Calculated properties

Q: What does harmonic transition-state theory on r²SCAN+rVV10//rev-vdW-DF2 give for the dissociation step *RhH(CO) → *RhH + *CO on the (111) facet of Rh (remark: the same calculation in rev-vdW-DF2 missed its lab check on barriers; the slab's lower magnetic state isn't used)?
A: The log10 of the forward rate constant in s⁻¹ (200 °C) is 9.5, the log10 of the forward rate constant in s⁻¹ (300 °C) is 10.2, the log10 of the forward rate constant in s⁻¹ (400 °C) is 10.6 and the log10 of the backward rate constant in s⁻¹ (300 °C, per site at unit coverages) is 11.4.

Task: estimate the harmonic transition-state theory on r²SCAN+rVV10//rev-vdW-DF2 result for the surface reaction Ti(CH3)Cl3_ads → Ti(CH2)Cl3_ads + H_ads on TiN(100), N/Ti termination (remark: the same calculation in rev-vdW-DF2 missed its lab check on barriers).
Answer: log10 of the forward rate constant in s⁻¹ (200 °C) -1.3, log10 of the forward rate constant in s⁻¹ (300 °C) 1.1, log10 of the forward rate constant in s⁻¹ (400 °C) 2.8, log10 of the backward rate constant in s⁻¹ (300 °C, per site at unit coverages) 7.6 and log10 of the reaction probability per collision from the gas (300 °C) 0.0

Task: estimate the harmonic transition-state theory on r²SCAN+rVV10//rev-vdW-DF2 result for the reaction Ir(MeCp)(cod)* + O* → Ir(cod)* + cyclo[C(CH3)(O)CHCHCHCH]* on Ir(111) (cod: 1,5-cyclooctadiene) (remark: the same calculation in rev-vdW-DF2 missed its lab check on barriers; the path may rise further; only an estimate, as no saddle converged).
Answer: log10 of the forward rate constant in s⁻¹ (200 °C, per site at unit coverages) 7.0, log10 of the forward rate constant in s⁻¹ (300 °C, per site at unit coverages) 7.8, log10 of the forward rate constant in s⁻¹ (400 °C, per site at unit coverages) 8.4 and log10 of the backward rate constant in s⁻¹ (300 °C, per site at unit coverages) -14.1

Task: estimate the harmonic transition-state theory on optB88-vdW//rev-vdW-DF2 result for the splitting of surface-bound Ta(NH2)(HI)I into surface-bound Ta(NH2)I and HI on the nitrogen-terminated (10-11) face of the epsilon phase of TaN (remark: the same calculation in rev-vdW-DF2 missed its lab check on barriers; only an estimate, as no saddle converged).
Answer: log10 of the forward rate constant in s⁻¹ (200 °C) 9.9, log10 of the forward rate constant in s⁻¹ (300 °C) 10.4, log10 of the forward rate constant in s⁻¹ (400 °C) 10.7 and log10 of the backward rate constant in s⁻¹ (300 °C, per site at unit coverages) 6.8

Q: What does harmonic transition-state theory on r²SCAN+rVV10//rev-vdW-DF2 give for CH3CNHCH* → CH3CNHC* + H* on Ru(0001) (remark: the same calculation in rev-vdW-DF2 missed its lab check on barriers)?
A: The log10 of the forward rate constant in s⁻¹ (200 °C) is 11.1, the log10 of the forward rate constant in s⁻¹ (300 °C) is 11.4, the log10 of the forward rate constant in s⁻¹ (400 °C) is 11.7 and the log10 of the backward rate constant in s⁻¹ (300 °C, per site at unit coverages) is 6.7.

Task: estimate the harmonic transition-state theory on r²SCAN+rVV10//rev-vdW-DF2 result for the surface reaction SiClF_ads → SiF_ads + Cl_ads on NiSi(111), Ni/Si termination (remark: the same calculation in rev-vdW-DF2 missed its lab check on barriers; no saddle, as the path falls straight to the products).
Answer: log10 of the forward rate constant in s⁻¹ (200 °C) 10.5, log10 of the forward rate constant in s⁻¹ (300 °C) 10.9, log10 of the forward rate constant in s⁻¹ (400 °C) 11.1 and log10 of the backward rate constant in s⁻¹ (300 °C, per site at unit coverages) 2.7

Task: estimate the harmonic transition-state theory on r²SCAN+rVV10//rev-vdW-DF2 result for the loss of Cl from Al(CH3CH(CH2)CH3)Cl* to form Al(CH3CH(CH2)CH3)* and Cl* on the mixed Al/Sc termination of Al3Sc(111) (remark: the same calculation in rev-vdW-DF2 missed its lab check on barriers).
Answer: log10 of the forward rate constant in s⁻¹ (200 °C) 11.0, log10 of the forward rate constant in s⁻¹ (300 °C) 11.3, log10 of the forward rate constant in s⁻¹ (400 °C) 11.5 and log10 of the backward rate constant in s⁻¹ (300 °C, per site at unit coverages) 11.0

Task: estimate the harmonic transition-state theory on r²SCAN+rVV10//rev-vdW-DF2 result for the reaction N(CH3)2* + N2H4* → HN(CH3)2* + NH2NH* on Mo(110) (remark: the same calculation in rev-vdW-DF2 missed its lab check on barriers).
Answer: log10 of the forward rate constant in s⁻¹ (200 °C, per site at unit coverages) 7.0, log10 of the forward rate constant in s⁻¹ (300 °C, per site at unit coverages) 8.0, log10 of the forward rate constant in s⁻¹ (400 °C, per site at unit coverages) 8.7 and log10 of the backward rate constant in s⁻¹ (300 °C, per site at unit coverages) 3.9